DD-RSH-CAM run on orthorhombic ZrHfO₄ (Cmmm, No. 65), gallium-on-hafnium substitution (remark: this charge state isn't settled) finished: nearest-neighbour Ga–O distance, charge state +2 = 1.82 angstrom, displacement of Ga from the lattice site in charge state +2 = 0.51 angstrom, nearest-neighbour Ga–O distance, charge state 0 = 1.95 angstrom, displacement of Ga from the lattice site in charge state 0 = 0.14 angstrom, nearest-neighbour Ga–O distance, charge state -1 = 2.04 angstrom, displacement of Ga from the lattice site in charge state -1 = 0.01 angstrom